First-principles data

Calculations on Na3SbSe2S2 (space group Fmm2) with PBE0 yield a computed bandgap of 3.12 eV.
With HSE06@PBE, we obtain for Pb6S5Se (space group P-3m1) a computed smallest valence-to-conduction band gap at the same k-point of 0.599 eV.
Calculations on CoPd2Ni intermetallic (space group Cmmm) with PET-OMat-S (machine-learned potential) yield a mean atomic volume of 13.2 Å³/atom.
Calculations on the As_Se defect in a sheet of niobium(IV) selenide (with 3.12% arsenic) with GGA-PBEsol (remark: doubtful: the cells may differ in a second way, such as a distortion that only some of them made, so their differences needn't come from the stated change) yield an electron work function of 5.52 eV.
With GGA-PBE, we obtain for the ordered AlP0.5As0.5(010) surface (space group Cm) (slab thickness = 11.9 Å) a specific surface energy of 0.79 J m-2.
Calculations on vanadium cobalt silicide (VCoSi) (space group F-43m) with MACE-MPA-0 (machine-learned potential) yield an isotropic shear modulus μ (Hill approximation) of 73.25 GPa, a modulus of elasticity (Hill average) of 195.1 GPa, a stiffness matrix element C11 of 286.5 GPa, a stiffness matrix element C12 of 146.4 GPa and a stiffness matrix element C44 of 75.47 GPa.
Calculations on the GeSi2N4(010) surface (space group P21/m) (slab thickness = 6.0 Å) with DFT-LDA (remark: doubtful: it includes the strain energy of another functional's geometry) yield a specific surface energy of 2.74 J m-2.
Calculations on lead zinc selenide (PbZnSe2) (space group R3m) with PBE+D3(BJ) yield a hole effective mass mh* harmonically averaged over directions of 0.394 mₑ.
With PET-OMAD-S (machine-learned potential), we obtain for the (11-20) surface of AlB2P2As (space group P3m1) (3.5 Å film) a specific surface energy of 0.85 J m-2.
Calculations on a (110) slab of sodium silver oxide (NaAgO) (space group I4/mmm) (slab thickness = 6.6 Å) with GGA-PBEsol yield a computed bandgap of 1.55 eV.
With r2SCAN+rVV10, we obtain for the Pb_Bi defect in Cu12AlZnBi2 intermetallic (space group P-6m2) (with 25% lead) a density of states N(E) averaged over approximately EF ± 0.4 eV of 0.292 states/eV per atom.
Calculations on ZnO (space group P42/mnm) with HSE06@PBE yield a computed bandgap of 2.60 eV. Experimentally, ZnO (hexagonal) has a band gap of 3.2 eV (300 K, direct).
With GGA-PBEsol, we obtain for the In_Si defect in trigonal kalsilite (KAlSiO4) (sublattice concentration 1/6) a total spin moment ms of the cell of 1 Bohr magnetons and a highest spin moment of any atom of 0.127 Bohr magnetons.
Calculations on a (010) slab of yttrium gallium tin arsenide (Y2GaSn2As) (space group Amm2) (slab thickness = 6.6 Å) with GGA-PBE yield a specific surface energy of 0.76 J m-2.
With PBEsol+D3, we obtain for Sn3SiS4Se4 (space group P1) a computed bandgap of 1.58 eV.
With PBE+D2, we obtain for an atomically thin sheet of CdP2SnS6 (space group R-3) (1 ML) (remark: doubtful: it includes the strain energy of another functional's geometry) an E_form of -0.37 eV atom⁻¹.
With PW91, we obtain for Tl4BrCl3 (space group Pm-3m) a mean atomic volume of 34.6 Å³/atom.
With rev-vdW-DF2, we obtain for an atomically thin sheet of ordered Hf0.75Zr0.25S2 (space group P2/m) (1 ML) an electron affinity (EA) of 5.43 eV.
With GGA-PBE, we obtain for the Hf_Sc defect in scandium indium aluminum oxide (ScInAl2O6) (space group R3) (sublattice concentration 1/4) (remark: doubtful) a substitution energy of 1.65 eV.
With HSE06@PBE, we obtain for a (100) slab of potassium mercury oxide (K2HgO2) (space group I4/mmm) (slab thickness = 5.8 Å) a computed bandgap of 1.91 eV.
With GGA-PBE, we obtain for Ni3Au2Ag3Sn4 intermetallic (space group P2/m) a density of states N(E) averaged over approximately EF ± 0.4 eV of 0.403 states/eV per atom.
With GGA-PBE, we obtain for Co2HfSi2 (space group I4/mmm) a mean atomic volume of 13.3 Å³/atom.
Calculations on Cs3RbH4 (space group Pm-3m) with GGA-PBE (remark: doubtful: it includes the strain energy of another functional's geometry) yield a ΔH_mix relative to CsH (Fm-3m) and RbH (Fm-3m) of 7.353 meV atom⁻¹.
Calculations on an atomically thin sheet of plumbous oxide (space group P4/nmm) (1 ML) with r2SCAN+rVV10 yield a cleavage energy Ecl of 0.36 J m-2.